{"formula": "InTl2CsBr4", "sg": "P2/m", "case": "in the RbTl2InBr4 lattice", "xc": "hybrid DFT (HSE06)", "calculated minimum direct band gap [eV]": 2.724}
{"formula": "CaPdF6", "sg": "Fm-3m", "case": "+3% biaxial strain in the (111) plane, other dimensions held", "xc": "DFT (r2SCAN)", "calculated minimum direct band gap [eV]": 2.458}